Cu3NiO4 in Fmmm was studied in rev-vdW-DF2 (remark: doubtful: it includes the strain energy of another functional's geometry), where its ΔE_mix vs. P42/mmc CuO and P42/mmc NiO equals 1.941 meV per atom. CuNi3O4 in Fmmm was studied in RPA@r2SCAN, where its ΔE_mix vs. P42/mmc CuO and P42/mmc NiO equals -11.69 meV per atom.